According to r²SCAN+D3(BJ), beta-LiAl in Fd-3m has an average DOS within approximately ±0.2 eV of the Fermi level of 0.135 states/eV per atom. At the DFT (PBEsol) level, Ti4NbN5 in Immm shows an average DOS within approximately ±0.2 eV of the Fermi level of 0.425 states/eV per atom.